Calculated properties

Compound & Symmetry & Case & Theory & Remark & Result \\
\hline
the aqueous oxidation of the Si-H bond of SiF3-H by H2O2 & - & 3 further explicit waters, etchant at 1 mol/L, multistep oxidation & DLPNO-CCSD(T)/CBS//B3LYP-D4 plus ωB97M-V/SMD solvation & this method missed its lab check; no saddle was found, so a constrained structure stands in for it; in ωB97M-V/SMD it lies below a neighboring minimum, so is no barrier from that side & Gibbs energy of the first transition state relative to the separated reactants (Si-O forms and H transfer, 25 °C) 31.5 kJ/mol \\
gas-phase ion-pair formation e⁻ + AlMe2F → AlMe2⁺ + F⁻ + e⁻ & - & - & ωB97M-V//ωB97X-D3(BJ) & not checked against measurements & thermochemical threshold energy at 0 K 9.63 eV \\
the gas-phase dissociative electron attachment e⁻ + AlMe2(OEt) → AlMe(OEt) + CH3⁻ & - & - & B2GP-PLYP-D3(BJ)//ωB97X-D3(BJ) & not checked against measurements & thermochemical threshold energy at 0 K 3.49 eV \\
LuNi$_{4}$As$_{2}$ & P4$_{2}$/mnm, no. 136 & r2SCAN structure & r2SCAN + spin-orbit coupling + Boltzmann transport with a constant mean free path & not checked against measurements & transverse orbital magnetoresistance Δρ/ρ (averaged over three axes, with field times mean free path at 100 T nm) 3.7 %; transverse orbital magnetoresistance Δρ/ρ (averaged over three axes, with field times mean free path at 1000 T nm) 64 %; longitudinal orbital magnetoresistance Δρ/ρ (averaged over three axes, with field times mean free path at 100 T nm) 1.3 %; longitudinal orbital magnetoresistance Δρ/ρ (averaged over three axes, with field times mean free path at 1000 T nm) 16 % \\
the gas-phase ion-pair formation e⁻ + SnHCl3 → SnHCl2⁺ + Cl⁻ + e⁻ & - & - & B2GP-PLYP-D3(BJ)//ωB97X-D3(BJ) & not checked against measurements & thermochemical threshold energy at 0 K 8.39 eV \\
Ge-doped monoclinic ZrO$_{2}$ (P21/c) with 6.25% of cation sites substituted & - & clamped to the polar phase's (001) plane at +3% biaxial strain, in its own lowest orientation, one quasi-random Zr30Ge2O64 cell & r2SCAN+rVV10 & not checked against measurements & shortest edge of the pseudocubic cell 5.082 Å; middle edge of the pseudocubic cell 5.193 Å; longest edge of the pseudocubic cell 5.455 Å \\
the Si vacancy on Si-terminated CrB-type ZrSi(010) & - & ideal cut, lowest-energy termination & DFT (r2SCAN) & not checked against measurements & Vineyard attempt frequency (across [001]) 8.8 THz; magnitude of the saddle's imaginary frequency (across [001]) 4.2 THz \\
polar orthorhombic Hf$_{0.5}$Zr$_{0.5}$O$_{2}$ (space group 29) with cation-site Fe at 6.25% and compensating O vacancies on 1.56% of the O sublattice & - & stress-free, one quasi-random Hf15Zr15Fe2O63 cell, uniform polarization reversal through the tetragonal structure & HSE06 on r2SCAN+rVV10 geometries & not checked against measurements; the tetragonal structure is distorted & switching barrier 43.9 meV per formula unit \\
amorphous InGaZnO$_{4}$ cooled from the melt at 270 K/ps & - & O atom (bonded to 1 In, 1 Ga and 1 Zn; 3.73 Å from the defect) at interstitial H (charge -1; as a hydroxyl; nearest metals Zn at 2.5 Å, In at 2.5 Å, In at 2.7 Å, Zn at 2.7 Å and Zn at 2.8 Å) & HSE06 on r2SCAN geometries & such values missed their lab check; a learned potential made the glass; the structure isn't a minimum in HSE06; it may ionize in a larger cell; metals trap two of the electrons, and in HSE06 such forms are almost never as stable as charge +1; includes a lasting rearrangement of the glass & quadrupole coupling C_Q of ¹⁷O 4.87 MHz \\
the gas-phase reaction SiEt(NMe2)3 → Si(NMe2)3 + Et & - & - & a collision-limit estimate on CCSD(T)//PBE0-D3(BJ) & not checked against measurements & log10 of an upper bound on the high-pressure rate constant in s⁻¹ (200 °C) -19.9; log10 of an upper bound on the high-pressure rate constant in s⁻¹ (300 °C) -12.8; log10 of an upper bound on the high-pressure rate constant in s⁻¹ (400 °C) -7.9 \\
pristine NiAl (110) facet & - & C atom (bonded to O and Co; one of 2 alike) of intact adsorbed Co(CO)3(NO), coverage 1.08 per nm² & r2SCAN ΔSCF on r2SCAN+rVV10 geometries & not checked against measurements & core-level C 1s binding-energy shift (relative to C bonded to O and Co in gaseous Co(CO)3(NO), after adding the adsorbate-free surface's work function) -2.67 eV; initial-state part of the C 1s shift (relative to C bonded to O and Co in gaseous Co(CO)3(NO), after adding the adsorbate-free surface's work function) -0.01 eV; final-state (screening) part of the C 1s shift (relative to C bonded to O and Co in gaseous Co(CO)3(NO), after adding the adsorbate-free surface's work function) -2.66 eV \\
wurtzite AlN with Li on 8.33% of the cation sites and Ta on 8.33% of the cation sites & - & stress-free, one quasi-random Al40Li4Ta4N48 cell & hybrid DFT (HSE06) & this method missed its lab check & calculated band gap (counting any defect levels) 2.0 eV \\
α-cristobalite SiO2(101) with 4.9 single silanols per nm² & - & etch step (*O)3Sn(OH) + HCl(g) → (*O)3SnCl + H2O(g) (HCl replacing OH; Sn in place of the reacting Si atom), 1.63 nm² cell & r2SCAN+rVV10 & - & highest occupied level of the slab (before the step, relative to vacuum) -8.28 eV; lowest unoccupied level of the slab (before the step, relative to vacuum) -3.25 eV; highest occupied level of the slab (after the step, with any gaseous product gone, relative to vacuum) -8.12 eV; lowest unoccupied level of the slab (after the step, with any gaseous product gone, relative to vacuum) -3.20 eV \\
hydroxylated monoclinic ZrO2(-111), with 4.5 bridging OH per nm² & - & reaction O-H* + Hf(NEtMe)4 → O-Hf(NEtMe)3* + HNEtMe (first ligand exchange), 1.33 nm² cell & r2SCAN+rVV10 & crowded by its periodic images & H-N distance at the transition state (a bond that the reaction forms) 1.46 Å; Hf-O distance at the transition state (a bond that the reaction forms) 2.89 Å; O-H distance at the transition state (a bond that the reaction breaks) 1.09 Å; Hf-N distance at the transition state (a bond that the reaction breaks) 2.25 Å; lower bound on the transition state's imaginary frequency 180 cm-1 \\
RuSi & Pm$\bar{3}$m, no. 221 & in tension along [111], other stresses relaxed & DFT (r2SCAN) & past the first instability in r2SCAN & transverse strain (along [1-10], at 25% tensile strain) -6.2 %; transverse strain (along [1-10], at 27.5% tensile strain) -6.7 %; transverse strain (along [1-10], at 30% tensile strain) -7.2 %; transverse strain (along [1-10], at 32.5% tensile strain) -7.7 % \\
Mo(110), with half a layer of O in threefold hollows (2×1) & - & N atom (bonded to 2 C and Zr; one of 2 alike) of intact adsorbed Zr(NMe2)4, coverage 0.89 per nm² & r2SCAN+rVV10 & partly dissociated, with a bond stretched by over 18% & bond length N-C 1.45 Å; bond length N-Zr 2.07 Å; height above the adsorbate-free surface's top heavy atom 3.0 Å \\
gaseous Mo(NtBu)Br⁻ & - & triplet, anion of: bromo(tert-butylimido)molybdenum & ωB97X-D3(BJ) & - & Mo-N distance 1.728 Å; Mo-Br distance 2.539 Å; Br-Mo-N angle 175 degrees \\
acid hydrolysis of the Ta–O bond in the Ta$_{2}$O$_{5}$ cluster model TaO(OH)$_{2}$-OTaO(OH)$_{2}$ by aqueous H$_{3}$O⁺ & - & 3 further explicit waters, etchant at 1 mol/L, hydrolysis & ωB97M-V/SMD//B3LYP-D4 & this method missed its lab check; the change with temperature is unreliable; the metal has fewer neighbors than in many solids, so may react far more easily than its film; the metal may hold too few waters; ωB97M-V's barriers on metals are below measured ones; forms with a further bridge, which can be much lower, were left out & Gibbs energy barrier at 80 °C (largest rise from the reactants or any minimum reached first) 78.8 kJ/mol; log10 of the Eyring rate per bond in s⁻¹ (80 °C, 1 mol/L of etchant) 1.2; Gibbs energy barrier at 160 °C (largest rise from the reactants or any minimum reached first) 80.4 kJ/mol; log10 of the Eyring rate per bond in s⁻¹ (160 °C, 1 mol/L of etchant) 3.3 \\
surface reaction SiI$_{3}$CH$_{3}$(a) → CH$_{3}$(a) + SiI$_{3}$(a) over Si-terminated PtSi(011) (axes b < a < c) & - & - & RPBE//rev-vdW-DF2 & only an estimate, as no saddle converged; further bonds break past the saddle; the reactant is unbound in this method, so this means little & activation barrier from the adsorbed reactant 1.27 eV \\
bare, unpassivated ($\bar{1}$11) surface of the monoclinic polymorph of HfO$_{2}$ & - & Si atom (in SiH3; bonded to 3 H, and to 2 Hf of the surface) of reacted Si2H6 (split into SiH3 (on O) and SiH3 (on Hf)), coverage 0.76 per nm² & HSE06 ΔSCF on r2SCAN+rVV10 geometries & not checked against measurements; other products may be lower & core-level Si 2p3/2 binding-energy shift (relative to Si bonded to 3 H and Si in gaseous Si2H6) -2.04 eV \\
(010) facet of YF$_{3}$ & - & reaction YH2* + F* → Y vacancy + YH2F(g) at a top Y atom (originally bonded to 8 F), 1.66 nm² cell & r2SCAN+rVV10 & not checked against measurements & desorption energy of the etch product 6.50 eV \\
the reaction HCHO* → HCO* + H* on Al-terminated RuAl(100) & - & - & harmonic transition-state theory on optB88-vdW//rev-vdW-DF2 & the same calculation in rev-vdW-DF2 missed its lab check on barriers & log10 of the forward rate constant in s⁻¹ (200 °C) 5.1; log10 of the forward rate constant in s⁻¹ (300 °C) 6.4; log10 of the forward rate constant in s⁻¹ (400 °C) 7.4; log10 of the backward rate constant in s⁻¹ (300 °C, per site at unit coverages) 10.2; log10 of the reaction probability per collision from the gas (300 °C) 0.0 \\
diamond cubic Si & - & O-F pair (O$_{\mathrm{i}}$–F$_{\mathrm{i}}$), charge +1, C1 but nearly Cs symmetry, local vibrational mode: the 2nd highest of 3 & HSE06 at r2SCAN's lattice & - & harmonic wavenumber (64-site cell, one k-point) 723 cm-1 \\
beta-Si$_{3}$N$_{4}$ & - & H at an interstitial site (H$_{\mathrm{i}}$), charge +1, no free-carrier scattering, averaged over directions & PBEsol (partly with r2SCAN force constants) + T-matrix and Boltzmann transport & the same calculation in r2SCAN missed its lab check on dopants that give free carriers; the defect's scattering is probably a little low; this method makes the pure crystal's conductivity far too high & lattice thermal conductivity at 300 K (1e17 defects/cm³) 163 W/(m K); lattice thermal conductivity at 300 K (1e18 defects/cm³) 163 W/(m K); lattice thermal conductivity at 300 K (1e19 defects/cm³) 160 W/(m K); lattice thermal conductivity at 300 K (1e20 defects/cm³) 140 W/(m K); lattice thermal conductivity at 300 K (1e21 defects/cm³) 86.0 W/(m K) \\